Computed values

compound; space group; system; functional; remark; result
ZnNiHf₂N (100) surface; P4/nmm, No. 129; film thickness 6.8 Å; r2SCAN meta-GGA; -; calculated energy band gap 0.00 eV
PdRu₃Sc₄; P4/mmm, No. 123; neutral Ru vacancy (V_Ru) (site 2 of 3), relative to the pure elements, supercell of 32 atoms; PET-MAD-S 1.6 (machine-learned potential); -; defect formation energy 0.91 eV
SrSi₇P₁₀; P1, No. 1; Se atom occupying a P lattice site (Se_P) (site 3 of 10), 1-in-20 replacement; r2SCAN meta-GGA; -; "lattice parameter a 6.178 Å; unit-cell parameter b 8.093 Å; cell parameter along the c axis 8.214 Å; average distance from the dopant site to its 3 nearest neighbors 2.422 Å; volumetric strain based on volume per atom 0.279 %"
RhFeBaP₂; I-4m2, No. 119; -; HSE06 hybrid DFT; -; calculated energy band gap 0.00 eV
SnCuScS₃; P2₁/m, No. 11; Zn atom occupying a Cu lattice site (Zn_Cu), 1-in-6 replacement; HSE06 hybrid DFT; -; "calculated largest gap near EF 1.477 eV; calculated HOMO-LUMO gap 0.000 eV"
IrF4; Fdd2; (100) surface, 7.0 Å film; HISS; doubtful: it includes the strain energy of another functional's geometry; surface formation energy 0.89 J/m2
Rh₆LaSi₄; P-6m2, No. 187; -; r2SCAN+SOC; -; DOS near EF (about ±0.4 eV) 0.347 states/eV per atom
Ga₄Au₂Sr₃ (001) surface; C2/m, No. 12; film thickness 16.9 Å; r2SCAN meta-GGA; -; DOS near EF (about ±0.2 eV) 0.453 states/eV per atom
In₃Pd₂; P-3m1, No. 164; Y atom occupying a Pd lattice site (Y_Pd), 8.33% Y doping; r2SCAN meta-GGA; -; "lattice parameter a 4.609 Å; cell parameter along the c axis 5.645 Å; average distance from the dopant site to its 11 nearest neighbors 3.050 Å; volumetric strain based on volume per atom 4.088 %"
Sn₆Cu₅Au (11-20) surface; R-3, No. 148; film thickness 7.2 Å; MACE-MPA-0 (machine-learned potential); -; surface formation energy 0.58 J/m2
Mo₂TiS₃Se₃; Cm, No. 8; two-dimensional crystal, 1-layer slab; r2SCAN+rVV10; doubtful; valence band maximum below the vacuum level 6.05 eV
Al₂Rh₆B (111) surface; Fm-3m, No. 225; film thickness 9.0 Å; HSE06 hybrid DFT; -; vacuum work function 4.79 eV
Sc₃Se₂; Pnma, No. 62; -; HSE06 hybrid DFT; -; DOS near EF (about ±0.4 eV) 0.399 states/eV per atom
AlZnCuCa; R3m, No. 160; neutral Al vacancy (V_Al), 32-atom simulation cell; r2SCAN meta-GGA; -; DOS near EF (about ±0.4 eV) 0.416 states/eV per atom
PbCdEu (11-20) surface; P6₃mc, No. 186; film thickness 5.0 Å; GGA-PBEsol; -; surface formation energy 0.81 J/m2
Cu₂AgMg; -; (100)-oriented film, ~10 Å thick ({110} of the parent tetragonal lattice), outermost Ag replaced by In; HSE06 hybrid DFT; -; calculated energy band gap 0.00 eV
Zn₅Ir₄ (110) surface; I4/mmm, No. 139; film thickness 5.6 Å; r2SCAN meta-GGA; -; "avg. NN distance rNN 2.578 Å; height difference between the highest and lowest nuclei in the film 4.392 Å; shortest interatomic contact 2.522 Å"
ZnN₆; C2, No. 5; Mg atom occupying a Zn lattice site (Mg_Zn), 1-in-6 replacement; AM05; doubtful: it includes the strain energy of another functional's geometry; substitution energy -2.04 eV
Cu₄ScP₂ (11-20) surface; R-3m, No. 166; film thickness 9.8 Å; DFT-LDA; doubtful: it includes the strain energy of another functional's geometry; surface formation energy 1.46 J/m2
FeScSi (100) surface; I4/mmm, No. 139; film thickness 5.8 Å; HISS; -; calculated energy band gap 0.00 eV
BiCuCaBaO₅; P4mm, No. 99; neutral Ca antisite on the Ba site (Ca_Ba), 36-atom simulation cell; HSE06 hybrid DFT; doubtful; spin polarization near the Fermi level -33.35 %
TiCdNa₂O₄ (100) surface; I-4, No. 82; film thickness 10.2 Å; r2SCAN+D3(BJ)-ATM; -; electron affinity χ 3.34 eV
Pd₂CoFeAs₂; P-4m2, No. 115; -; r2SCAN meta-GGA; doubtful; bulk modulus B0 139 GPa
GaMoO₃ (001) surface; C2/c, No. 15; film thickness 7.8 Å; N12; not the ground state; net magnetic moment μ 0.27 Bohr magnetons per atom
Au₃V (110) surface; P4/nmm, No. 129; film thickness 4.4 Å; GGA-PBEsol; -; vacuum work function 5.00 eV
Mo₅Ta₄Ti; P4/mmm, No. 123; -; GGA-PBEsol; -; DOS near EF (about ±0.2 eV) 0.862 states/eV per atom
MnMgCs₂F₆; P4/mmm, No. 123; -; r2SCAN meta-GGA; doubtful; mh* (harmonic average over directions) 2.096 m_e
Nb₂Zr₃Ge₃; P6₃/mcm, No. 193; Sn atom occupying a Ge lattice site (Sn_Ge), 1-in-12 replacement; MVS; -; DOS near EF (about ±0.4 eV) 0.538 states/eV per atom
ordered GaAs₀.₄Sb₀.₆; Cm, No. 8; -; HSE06 hybrid DFT; -; "calculated largest gap near EF 0.752 eV; calculated HOMO-LUMO gap 0.752 eV"
AgPd₆Mn₂ (100) surface; C2/m, No. 12; film thickness 12.3 Å; GGA-PBEsol; not the ground state; surface formation energy 1.92 J/m2
ScTe; P63/mmc; Mn substituting for Sc, 1 in 16; GGA-PBEsol; -; substitution energy 2.48 eV
orthorhombic ruthenium diboride (110) surface; -; film thickness 4.9 Å; GGA-PBEsol; -; DOS near EF (about ±0.2 eV) 0.408 states/eV per atom